DFT results

crystal; space group; system; functional; E_form [eV]
SnGe; Pmma; neutral point defect Va_{Ge}, 32-atom simulation cell, Ge-rich chemical potentials; DFT (r2SCAN); 1.88